| Formula | Symmetry | System | Functional | Remark | Result |
|---|---|---|---|---|---|
| Cd3In2GeO8 | Cm | -1.5% biaxial strain in the (001) plane, other dimensions held | SevenNet-0+D3(BJ) (machine-learned potential) | - | elastic strain energy 5.837 meV per atom; direction-averaged in-plane stress σip (positive for tension) -4.656 GPa |
| ordered InP0.2As0.8 | No. 160 | +2.25% shear strain between [11-20] and [1-100] | PBE+D4 | - | elastic strain energy 1.241 meV per atom; shear stress σs 0.652 GPa |
| Cd2HgF6 | No. 164 | +1.5% biaxial strain in the (0001) plane | MACE-MPA-0 (machine-learned potential) | - | elastic strain energy 1.249 meV per atom; direction-averaged in-plane stress σip (positive for tension) 0.906 GPa |
| Y3InN4 | R-3m | -0.8% uniaxial strain along [0001] | DFT-r2SCAN | - | elastic strain energy 0.937 meV per atom; uniaxial normal stress (compression negative) -2.388 GPa |
| β-lutetium pyrosilicate | - | +2% biaxial strain in the (010) plane | MACE-MPA-0 (machine-learned potential) | - | elastic strain energy 8.136 meV per atom; direction-averaged in-plane stress σip (positive for tension) 5.090 GPa |
| Al4P2AsSb | Pmm2 | +0.5% uniaxial strain along [100] | PET-MAD-S 1.6 (machine-learned potential) | - | elastic strain energy 0.176 meV per atom; uniaxial normal stress (compression negative) 0.485 GPa |
| wurtzite cadmium oxide | - | +3% biaxial strain in the (11-20) plane | DFT-PBEsol | - | elastic strain energy 7.519 meV per atom; direction-averaged in-plane stress σip (positive for tension) 2.740 GPa |
| FeNiSi2 | P21 | +3% uniaxial strain along [100] | SevenNet-0 (machine-learned potential) | - | elastic strain energy 3.672 meV per atom; uniaxial normal stress (compression negative) 3.414 GPa |
| ordered Cd0.5Zn0.5S | No. 156 | -3% biaxial strain in the (0001) plane | DFT (LDA) | - | elastic strain energy 15.34 meV per atom; direction-averaged in-plane stress σip (positive for tension) -3.881 GPa |
| TiGeSi | No. 22 | +3% uniaxial strain along [001] | DFT-PBE | doubtful | elastic strain energy 13.22 meV per atom |
| ordered Mg0.5Zn0.5O | No. 156 | +3.6% biaxial strain in the (0001) plane, other dimensions held | DFT-PBE | - | elastic strain energy 26.12 meV per atom; direction-averaged in-plane stress σip (positive for tension) 8.988 GPa |
| InGaO3 II | - | +1% biaxial strain in the (0001) plane | PET-OMAD-S (machine-learned potential) | - | elastic strain energy 2.124 meV per atom; direction-averaged in-plane stress σip (positive for tension) 2.876 GPa |